According to ωB97X-D3(BJ), gaseous Cr(CO)4(N2)⁻ (doublet, anion of: tetracarbonyl(dinitrogen)chromium) has a max Hirshfeld ρ_spin on one CO ligand of 0.16 and a Hirshfeld spin population on the dinitrogen ligand of 0.19.